Calculated properties

We ran r²SCAN on Ni₁₅SnGe₄ (space group #123) and found that its principal component of the electric field gradient at the tin site is 2.19 ×10²¹ V/m² and its EFG asymmetry parameter η at the Sn site is 0.00.
When Mg₂RhAl₄Ge₂ (space group #139) is calculated with r²SCAN, the principal component of the electric field gradient at the magnesium site is -0.55 ×10²¹ V/m², the EFG asymmetry parameter η at the Mg site is 0.00, the magnitude of the Mg quadrupole coupling constant is 2.67 MHz, the max. NQR freq. (Mg) is 0.800 MHz, the principal component of the electric field gradient at the rhodium site is -3.14 ×10²¹ V/m² and the EFG asymmetry parameter η at the Rh site is 0.00.
When Sr₂MgWO₆ (space group #12) is calculated with r²SCAN, the principal component of the electric field gradient at the strontium site is -2.17 ×10²¹ V/m², the EFG asymmetry parameter η at the Sr site is 0.50, the magnitude of the Sr quadrupole coupling constant is 16.0 MHz, the max. NQR freq. (Sr) is 2.62 MHz, the principal component of the electric field gradient at the magnesium site is 0.105 ×10²¹ V/m² and the EFG asymmetry parameter η at the Mg site is 0.62.
When Fe(N₂H₅)₂(SO₄)₂ (space group #2) is calculated with r2SCAN+U+rVV10, the principal component of the electric field gradient at the iron site is 20.9 ×10²¹ V/m², the EFG asymmetry parameter η at the Fe site is 0.31, the principal component of the electric field gradient at the sulfur site is 0.77 ×10²¹ V/m², the EFG asymmetry parameter η at the S site is 0.69, the magnitude of the S quadrupole coupling constant is 1.30 MHz and the max. NQR freq. (S) is 0.699 MHz.
When RbSH·H₂O (space group #36) is calculated with r2SCAN+rVV10, the principal component of the electric field gradient at the rubidium site is 1.22 ×10²¹ V/m², the EFG asymmetry parameter η at the Rb site is 0.87, the magnitude of the Rb quadrupole coupling constant is 3.93 MHz, the max. NQR freq. (Rb) is 2.20 MHz, the principal component of the electric field gradient at the oxygen site is -12.6 ×10²¹ V/m² and the EFG asymmetry parameter η at the O site is 0.82.
When Hf₂Mn₄Al₃C₃ (space group #15) is calculated with r²SCAN, the principal component of the electric field gradient at the hafnium site is -4.65 ×10²¹ V/m², the EFG asymmetry parameter η at the Hf site is 0.19, the magnitude of the Hf quadrupole coupling constant is 379 MHz and the max. NQR freq. (Hf) is 80.9 MHz.
We ran r²SCAN on Mg₆Ag₅Ge (space group #10) and found that its principal component of the electric field gradient at the germanium site is 1.72 ×10²¹ V/m², its EFG asymmetry parameter η at the Ge site is 1, its magnitude of the Ge quadrupole coupling constant is 8.17 MHz and its max. NQR freq. (Ge) is 1.24 MHz.
When Zr₆AuIn (space group #200) is calculated with r²SCAN, the principal component of the electric field gradient at the zirconium site is 11.1 ×10²¹ V/m², the EFG asymmetry parameter η at the Zr site is 0.33, the magnitude of the Zr quadrupole coupling constant is 47.3 MHz, the max. NQR freq. (Zr) is 13.9 MHz, the principal component of the electric field gradient at the gold site is 0.00 ×10²¹ V/m² and the principal component of the electric field gradient at the indium site is 0.00 ×10²¹ V/m².
When MgHgS2 (space group R3m) is calculated with r²SCAN, the principal component of the electric field gradient at the magnesium site is 0.194 ×10²¹ V/m², the EFG asymmetry parameter η at the Mg site is 0.00, the magnitude of the Mg quadrupole coupling constant is 0.934 MHz and the max. NQR freq. (Mg) is 0.280 MHz.
We ran r²SCAN on La₃Ag₂Zn₂Si₄ (space group #71) and found that its principal component of the electric field gradient at the silver site is 12.8 ×10²¹ V/m², its EFG asymmetry parameter η at the Ag site is 0.17, its principal component of the electric field gradient at the zinc site is -3.05 ×10²¹ V/m², its EFG asymmetry parameter η at the Zn site is 0.19, its magnitude of the Zn quadrupole coupling constant is 9.01 MHz and its max. NQR freq. (Zn) is 2.68 MHz.
When Mg₃CuGa₂ (space group #62) is calculated with r²SCAN, the principal component of the electric field gradient at the copper site is 3.29 ×10²¹ V/m², the EFG asymmetry parameter η at the Cu site is 0.07, the magnitude of the Cu quadrupole coupling constant is 17.5 MHz and the max. NQR freq. (Cu) is 8.76 MHz.
We ran r²SCAN on PdSn (space group #194) and found that its principal component of the electric field gradient at the palladium site is -7.21 ×10²¹ V/m², its EFG asymmetry parameter η at the Pd site is 0.00, its magnitude of the Pd quadrupole coupling constant is 115 MHz, its max. NQR freq. (Pd) is 34.5 MHz, its principal component of the electric field gradient at the tin site is 6.97 ×10²¹ V/m² and its EFG asymmetry parameter η at the Sn site is 0.00.
When Th(SO₄)(TeO₃) (space group #14) is calculated with r²SCAN, the principal component of the electric field gradient at the thorium site is 25.8 ×10²¹ V/m², the EFG asymmetry parameter η at the Th site is 0.95, the magnitude of the Th quadrupole coupling constant is 1941 MHz, the max. NQR freq. (Th) is 517 MHz, the principal component of the electric field gradient at the tellurium site is -49.1 ×10²¹ V/m² and the EFG asymmetry parameter η at the Te site is 0.35.
We ran r²SCAN on PtScF₇ (space group #14) and found that its principal component of the electric field gradient at the scandium site is -2.53 ×10²¹ V/m², its EFG asymmetry parameter η at the Sc site is 0.72, its magnitude of the Sc quadrupole coupling constant is 13.5 MHz and its max. NQR freq. (Sc) is 2.73 MHz.
We ran r²SCAN on Sc₂RhZn (space group #51) and found that its principal component of the electric field gradient at the rhodium site is -1.98 ×10²¹ V/m², its EFG asymmetry parameter η at the Rh site is 0.16, its principal component of the electric field gradient at the zinc site is -0.78 ×10²¹ V/m², its EFG asymmetry parameter η at the Zn site is 0.07, its magnitude of the Zn quadrupole coupling constant is 2.31 MHz and its max. NQR freq. (Zn) is 0.693 MHz.
We ran r2SCAN+U+rVV10 on FeI2 (space group C2/m) and found that its principal component of the electric field gradient at the iron site is 18.2 ×10²¹ V/m², its EFG asymmetry parameter η at the Fe site is 0.07, its principal component of the electric field gradient at the iodine site is -7.54 ×10²¹ V/m², its EFG asymmetry parameter η at the I site is 0.81, its magnitude of the I quadrupole coupling constant is 125 MHz and its max. NQR freq. (I) is 34.2 MHz.
We ran r2SCAN+rVV10 on KNa2ScI6 (space group R3) and found that its principal component of the electric field gradient at the potassium site is 0.174 ×10²¹ V/m², its EFG asymmetry parameter η at the K site is 0.00, its magnitude of the K quadrupole coupling constant is 0.254 MHz, its max. NQR freq. (K) is 0.127 MHz, its principal component of the electric field gradient at the scandium site is -0.156 ×10²¹ V/m² and its EFG asymmetry parameter η at the Sc site is 0.00.
We ran r2SCAN+rVV10 on RbAgAl₂Cl₈ (space group #147) and found that its principal component of the electric field gradient at the aluminum site is 0.033 ×10²¹ V/m², its EFG asymmetry parameter η at the Al site is 0.00, its magnitude of the Al quadrupole coupling constant is 0.117 MHz and its max. NQR freq. (Al) is 0.035 MHz.
When TlZnCrCl₆ (space group #149) is calculated with r2SCAN+U+rVV10, the principal component of the electric field gradient at the thallium site is -8.06 ×10²¹ V/m², the EFG asymmetry parameter η at the Tl site is 0.00, the principal component of the electric field gradient at the zinc site is 0.41 ×10²¹ V/m², the EFG asymmetry parameter η at the Zn site is 0.02, the magnitude of the Zn quadrupole coupling constant is 1.21 MHz and the max. NQR freq. (Zn) is 0.363 MHz.
We ran r²SCAN on Ra₄LaIr₃O₁₂ (space group #12) and found that its principal component of the electric field gradient at the lanthanum site is -2.11 ×10²¹ V/m², its EFG asymmetry parameter η at the La site is 0.84, its magnitude of the La quadrupole coupling constant is 10.5 MHz and its max. NQR freq. (La) is 2.08 MHz.
When BaFeAsO (space group #129) is calculated with r²SCAN, the principal component of the electric field gradient at the barium site is 4.46 ×10²¹ V/m², the EFG asymmetry parameter η at the Ba site is 0.02, the magnitude of the Ba quadrupole coupling constant is 25.4 MHz, the max. NQR freq. (Ba) is 12.7 MHz, the principal component of the electric field gradient at the iron site is 3.33 ×10²¹ V/m² and the EFG asymmetry parameter η at the Fe site is 0.00.
When SrCa₁₂Mg₆ (space group #148) is calculated with r²SCAN, the principal component of the electric field gradient at the strontium site is 2.75 ×10²¹ V/m², the EFG asymmetry parameter η at the Sr site is 0.00, the magnitude of the Sr quadrupole coupling constant is 20.3 MHz, the max. NQR freq. (Sr) is 3.38 MHz, the principal component of the electric field gradient at the magnesium site is 0.42 ×10²¹ V/m² and the EFG asymmetry parameter η at the Mg site is 0.55.
When Nb3Sb2Te5 (space group I-43m) is calculated with r²SCAN, the principal component of the electric field gradient at the niobium site is -6.86 ×10²¹ V/m², the EFG asymmetry parameter η at the Nb site is 0.30, the magnitude of the Nb quadrupole coupling constant is 53.1 MHz, the max. NQR freq. (Nb) is 8.78 MHz, the principal component of the electric field gradient at the antimony site is 35.8 ×10²¹ V/m² and the EFG asymmetry parameter η at the Sb site is 0.00.
When C6H3Cl3O (space group P21/c) is calculated with r2SCAN+rVV10, the principal component of the electric field gradient at the oxygen site is 15.5 ×10²¹ V/m², the EFG asymmetry parameter η at the O site is 0.77, the magnitude of the O quadrupole coupling constant is 9.59 MHz and the max. NQR freq. (O) is 2.64 MHz.
When C₁₄H₁₂F₂MgO₆ (space group #14) is calculated with r2SCAN+rVV10, the principal component of the electric field gradient at the magnesium site is 0.69 ×10²¹ V/m², the EFG asymmetry parameter η at the Mg site is 0.72, the magnitude of the Mg quadrupole coupling constant is 3.34 MHz, the max. NQR freq. (Mg) is 0.925 MHz, the principal component of the electric field gradient at the fluorine site is 27.0 ×10²¹ V/m² and the EFG asymmetry parameter η at the F site is 0.20.
We ran r2SCAN+rVV10 on BaAgSn₂S₆ (space group #15) and found that its principal component of the electric field gradient at the tin site is 13.4 ×10²¹ V/m² and its EFG asymmetry parameter η at the Sn site is 0.63.
When C₁₂H₉ClN₂O₂Ru (space group #2) is calculated with r2SCAN+rVV10, the principal component of the electric field gradient at the ruthenium site is 2.64 ×10²¹ V/m², the EFG asymmetry parameter η at the Ru site is 0.40, the magnitude of the Ru quadrupole coupling constant is 29.4 MHz, the max. NQR freq. (Ru) is 8.56 MHz, the principal component of the electric field gradient at the chlorine site is 13.2 ×10²¹ V/m² and the EFG asymmetry parameter η at the Cl site is 0.07.
We ran r²SCAN on Sr₂Cu₄AsP₃ (space group #115) and found that its principal component of the electric field gradient at the strontium site is 1.65 ×10²¹ V/m², its EFG asymmetry parameter η at the Sr site is 0.03, its magnitude of the Sr quadrupole coupling constant is 12.2 MHz, its max. NQR freq. (Sr) is 2.03 MHz, its principal component of the electric field gradient at the arsenic site is -20.6 ×10²¹ V/m² and its EFG asymmetry parameter η at the As site is 0.00.
We ran r2SCAN+U+rVV10 on NaSn₂VCl₈ (space group #10) and found that its principal component of the electric field gradient at the sodium site is 0.99 ×10²¹ V/m², its EFG asymmetry parameter η at the Na site is 0.66, its magnitude of the Na quadrupole coupling constant is 2.49 MHz, its max. NQR freq. (Na) is 1.33 MHz, its principal component of the electric field gradient at the tin site is -5.60 ×10²¹ V/m² and its EFG asymmetry parameter η at the Sn site is 0.08.
When C₁₂H₁₉NO₂ (space group #9) is calculated with r2SCAN+rVV10, the principal component of the electric field gradient at the nitrogen site is -7.45 ×10²¹ V/m², the EFG asymmetry parameter η at the N site is 0.08, the magnitude of the N quadrupole coupling constant is 3.68 MHz and the max. NQR freq. (N) is 2.84 MHz.
When GaHfSbO6 (space group P42nm) is calculated with r²SCAN, the principal component of the electric field gradient at the gallium site is 1.70 ×10²¹ V/m², the EFG asymmetry parameter η at the Ga site is 0.75, the magnitude of the Ga quadrupole coupling constant is 7.05 MHz, the max. NQR freq. (Ga) is 3.84 MHz, the principal component of the electric field gradient at the hafnium site is 18.1 ×10²¹ V/m² and the EFG asymmetry parameter η at the Hf site is 0.38.
When SrMnIrO₆ (space group #149) is calculated with r2SCAN+U, the principal component of the electric field gradient at the strontium site is -5.15 ×10²¹ V/m², the EFG asymmetry parameter η at the Sr site is 0.00, the magnitude of the Sr quadrupole coupling constant is 38.0 MHz, the max. NQR freq. (Sr) is 6.33 MHz, the principal component of the electric field gradient at the manganese site is 1.14 ×10²¹ V/m² and the EFG asymmetry parameter η at the Mn site is 0.00.